Simulation summary

4H-carborundum, substitutional chlorine impurity at the carbon site next to a vacancy on the carbon sublattice, C(h)–C(h) pair, M = 1 μB (q = 0), M = 0 μB (q = -1) by r²SCAN (remark: this method missed its lab check) → ε(-/0) − E_v 2.41 eV, E_c − ε(-/0) 0.19 eV
monoclinic hafnium dioxide (P2_1/c), substitutional copper impurity at the hafnium site, spin-polarized, total moment 1 μB at charge state 0 and 2 μB at charge state -1, not the lowest-energy structure but a metastable one at charge state -1 by HISS (remark: the same atoms are lower as another defect; this method missed its lab check) → ε(-/0) − E_v 1.50 eV, E_c − ε(-/0) 5.08 eV